1. clean W(110) surface, reaction HfCp(NMe2)3 → C11H22HfN3* + H* (by C-H scission; HfCp(NMe2)3 = (cyclopentadienyl)tris(dimethylamido)hafnium) at a full inhibitor layer of butanal (bound by butanal → C4H7O* + ½ H2; 4.0 per nm²), 1.48 nm² surface unit cell: r2SCAN+rVV10 d_TS(C–H), reacting atoms 1.63 Å, d_TS(H–W), reacting atoms 2.00 Å, d_TS(C–W), reacting atoms 3.16 Å
2. clean Ru(0001) surface, reaction Hf(NMe2)4 → C8H23HfN4* + H* (by C-H scission; Hf(NMe2)4 = tetrakis(dimethylamido)hafnium) at a full inhibitor layer of bis(dimethylamino)dimethylsilane (bound by SiMe2(NMe2)2 → SiC6H17N2* + ½ H2; 1.9 per nm²), 1.57 nm² surface unit cell: r2SCAN+rVV10 (remark: the inhibitors move aside, over an unknown barrier) d_TS(C–H), reacting atoms 1.65 Å, d_TS(H–Ru), reacting atoms 2.11 Å, d_TS(C–Ru), reacting atoms 2.49 Å